Calculated properties

At the harmonic transition-state theory on rev-vdW-DF2 level, SiBrN(CH3)2* dissociation to SiN(CH3)2* + Br* over the hexagonal MoSi2(10-11) surface with Si termination (remark: this method missed its lab check on barriers; the surface itself rearranges) shows a lg(k_rev/s⁻¹) at 300 °C, site-normalised, unit coverages of 4.7.
According to harmonic transition-state theory on r²SCAN+rVV10//rev-vdW-DF2, the reaction Cu(hfac)(vtms)* → Cu(vtms)* + hfac* on Al-terminated θ-CuAl2(001) (hfac: hexafluoroacetylacetonate, vtms: vinyltrimethylsilane, SiC5H12) (remark: the same calculation in rev-vdW-DF2 missed its lab check on barriers; the surface itself rearranges; the barrier may be too low, as DFT didn't follow the whole path; it probably has a faster way to split) has a lg(k_rev/s⁻¹) at 300 °C, site-normalised, unit coverages of 2.0.
According to harmonic transition-state theory on RPBE//rev-vdW-DF2, the reaction Ir(C2H4)2(acac)* → Ir(CH3C(O)CC(CH3)O)(C2H4)2* + H* on Ir(111) (acac: acetylacetonate) (remark: it probably has a faster way to split) has a lg(k_rev/s⁻¹) at 300 °C, site-normalised, unit coverages of 4.2 and a log10 of the fraction of gas-phase collisions with the surface that lead to reaction at 300 °C of -12.9.
At the harmonic transition-state theory on RPBE//rev-vdW-DF2 level, the reaction RhO(EtCp)* → RhO* + (EtCp)* on Rh(211) (remark: the saddle has no imaginary mode on a rigid slab; the barrier may be far too high, as the path may not begin at the reactant's lowest pose) shows a lg(k_rev/s⁻¹) at 300 °C, site-normalised, unit coverages of 8.8.